First-principles data

When C2/c Nb2O5(001) on Pmn21 Cu2MgSiS4(010) is calculated with r2SCAN+rVV10, the work per unit area to separate the interface into two free surfaces is 0.485 J m-2, the shortest nearest-neighbor distance across the interface is 2.00 Å and the dipole-induced potential shift at the interface is 0.329 eV.

We ran r2SCAN+rVV10 on β-TeO₃(101̄1) covered by anti-PbCl2-type Cs₂S(001) and found that its work per unit area to separate the interface into two free surfaces is 2.17 J m-2, its shortest nearest-neighbor distance across the interface is 1.52 Å and its dipole-induced potential shift at the interface is -3.08 eV.

When rhombohedral NaErS₂(101̄1) covered by rhombohedral MgAl₂Se₄(0001), coincidence cell 2 is calculated with r2SCAN+rVV10, the work per unit area to separate the interface into two free surfaces is 0.219 J m-2, the shortest nearest-neighbor distance across the interface is 2.95 Å and the dipole-induced potential shift at the interface is 0.0580 eV.

When Fm-3m CoSi2(111) on C2/c BiVO4(110) is calculated with r2SCAN+rVV10 (remark: this method failed a lab check: work of separation), the work per unit area to separate the interface into two free surfaces is 1.04 J m-2.

We ran r2SCAN+rVV10 on cubic HfO₂(111) covered by orthorhombic Pb₃O₄(110) and found that its work per unit area to separate the interface into two free surfaces is 0.571 J m-2, its shortest nearest-neighbor distance across the interface is 2.12 Å and its dipole-induced potential shift at the interface is -1.07 eV.

We ran r2SCAN+rVV10 on cubic Ir(100) covered by WC-type ZrTe(101̄0) and found that its work per unit area to separate the interface into two free surfaces is 2.40 J m-2, its shortest nearest-neighbor distance across the interface is 2.62 Å and its Φ(film) − Φ(substrate) is -1.08 eV.

When Fm-3m VH2(111) on F-43m GaAs(111)B is calculated with r2SCAN+rVV10 (remark: this method failed a lab check: work of separation), the work per unit area to separate the interface into two free surfaces is 1.06 J m-2.

When rhombohedral GeTe(112̄0) covered by cubic CoSi(110) is calculated with r2SCAN+rVV10 (remark: this method failed a lab check: work of separation), the work per unit area to separate the interface into two free surfaces is 1.28 J m-2.

When cubic BaSnO₃(100) covered by rhombohedral RbSmSe₂(112̄0) is calculated with r2SCAN+rVV10, the work per unit area to separate the interface into two free surfaces is 1.15 J m-2, the shortest nearest-neighbor distance across the interface is 2.30 Å and the dipole-induced potential shift at the interface is -0.196 eV.

When cubic KMnF₃(100) covered by c-BN(100) is calculated with r2SCAN+rVV10, the work per unit area to separate the interface into two free surfaces is 1.81 J m-2, the shortest nearest-neighbor distance across the interface is 1.40 Å and the dipole-induced potential shift at the interface is 1.69 eV.

When cubic TaC(100) covered by orthorhombic Ti₃B₄(001) is calculated with r2SCAN+rVV10, the work per unit area to separate the interface into two free surfaces is 4.97 J m-2, the shortest nearest-neighbor distance across the interface is 2.05 Å and the Φ(film) − Φ(substrate) is 0.294 eV.

We ran r2SCAN+rVV10 on rhombohedral KPrS₂(101̄4) covered by cuprite Cu₂O(110) and found that its work per unit area to separate the interface into two free surfaces is 1.43 J m-2, its shortest nearest-neighbor distance across the interface is 2.08 Å and its dipole-induced potential shift at the interface is 0.619 eV.